SrMg3Al (P2_1/m) | r²SCAN | interband ε2 (3 eV): 7.4 | interband ε2 (5 eV): 1.9
NdZnAsO (P4/nmm) | r²SCAN | electron density of states mass: 0.32 m_e | effective density of conduction states at 300 K: 4.5e+18 per cm³ | distance to the next conduction band: 0.30 eV | hole mass: 0.44 m_e | hole density of states mass: 2.0 m_e | effective density of valence states at 300 K: 7.2e+19 per cm³
La3SnS2 (Immm) | r2SCAN+rVV10 | elastic constant (C44): 20.3 GPa | elastic constant (C55): 73.6 GPa | elastic constant (C66): 26.6 GPa
RuRh6Pt (P4/mmm) | r²SCAN | unscreened plasma energy of free electrons: 7.67 eV | least unscreened plasma energy over polarisations: 6.81 eV | lowest plasmon: 9.06 eV | plasmonic quality −ε1/ε2 at 633 nm: 1.1 | sunlight absorbed by an opaque piece: 17 % | daylight through a 10 nm film: 10 %